Calculated properties

Crystal  Space group  Case  Functional  Remark  Electron work function [eV]
AlPd  P213, cubic  (210) slab, outer planes as cut: Pd/Al/Al/Pd at depths of 0.0/0.1/0.2/0.3 Å  optB88-vdW//rev-vdW-DF2  not checked against measurements  4.56